First-principles data

[DFT-PBEsol] Nb3CN2 (R32), neutral N-on-C antisite defect, 48-atom supercell, elemental reference states: formation energy = -1.48 eV
[DFT-r2SCAN] Cd6SSe5 (P31m), neutral O interstitial defect, 36-atom supercell, elemental reference states: formation energy = 0.14 eV